rhombohedral NaLi₅Sn₄ [R3m], after r2SCAN structural relaxation; HSE06 hybrid DFT; mean Fermi velocity 6.14 ×10⁵ m/s
SiO₂ on the polar planes of SiC (4H polytype), interstitial C (charge -1; spin moment 1 μB; 1.8 Å into the amorphous SiO2 from the interface at the C face (000-1) of 4H-SiC; nearest its centre are C at 0.0 Å, O at 1.4 Å and Si at 1.8 Å) in a stack; PBEsol on HSE06 geometries (remark: atoms' shifts narrowly missed their lab check; one small model of the interface); initial-state Si 2p binding-energy shift caused by the defect (one atom 3.4 Å from the defect's centre) -0.93 eV; initial-state Si 2p binding-energy shift caused by the defect (one atom 3.5 Å from the defect's centre, the lower in value of 2 sorts there) -0.63 eV; initial-state Si 2p binding-energy shift caused by the defect (one atom 3.5 Å from the defect's centre, the higher in value of 2 sorts there) -0.32 eV; initial-state O 1s binding-energy shift caused by the defect (one atom 3.6 Å from the defect's centre) -1.27 eV